Calculated properties

Crystal, Symmetry, Case, Functional, Remark, Smallest-magnitude principal value of the ¹¹⁵In hyperfine tensor [MHz], ¹¹⁵In A-tensor principal component (middle in magnitude) [MHz], Largest-magnitude principal value of the ¹¹⁵In hyperfine tensor [MHz]
bixbyite In2O3, Ia-3, "N on O's site next to Ti on In's site, charge +3, spin 1/2, on the In site with 6 O at a mean 2.19 Å, about C1 symmetry, nucleus: In with 5 O at 2.10 to 2.16 Å, 3.53 Å from the atom with the most spin", DFT-HSE06, the isotropic part lacks core polarization, 2.21, 2.69, 9.28